r²SCAN predicts that the 36 In atoms in amorphous In-Ga-Zn oxide (In:Ga:Zn = 2:1:1) (defect-free, quenched sample 3) (remark: not checked against measurements; a learned potential made the glass) has a width (standard deviation) of the distribution of initial-state 1s shifts over indium atoms of 0.30 eV, a lowest In 1s core-electron binding energy (CEBE) shift from the site average in the initial-state picture of -0.68 eV and a highest initial-state In 1s core-level shift (CLS) with respect to the atoms' mean binding energy of 0.76 eV. r²SCAN gives the 24 In atoms in a-In-Ga-O (cation ratio In:Ga = 1:2) (defect-free, melt-quenched sample 2) (remark: not checked against measurements; a learned potential made the glass) a width (standard deviation) of the distribution of initial-state 1s shifts over indium atoms of 0.33 eV, a lowest In 1s core-electron binding energy (CEBE) shift from the site average in the initial-state picture of -0.73 eV and a highest initial-state In 1s core-level shift (CLS) with respect to the atoms' mean binding energy of 0.51 eV.